crystal, space group, system, theory, remark, result
ordered Zr0.5Ti0.5NiSi2, #6, (010) plane strained biaxially by +3%, WC, -, "near-Fermi-level density of states (DOS, window half-width ≈ 0.2 eV) 0.350 states/eV per atom"
ScZnTlC2, #115, at 15 GPa, PBE, doubtful, "near-Fermi-level density of states (DOS, window half-width ≈ 0.2 eV) 0.094 states/eV per atom"
TaWCN, #160, -, LAK, -, "near-Fermi-level density of states (DOS, window half-width ≈ 0.2 eV) 0.298 states/eV per atom; mean Fermi velocity ⟨v_F⟩ 6.923 10⁵ m/s"
CrNb3N4, #166, -, PBE, doubtful, "near-Fermi-level density of states (DOS, window half-width ≈ 0.2 eV) 0.491 states/eV per atom"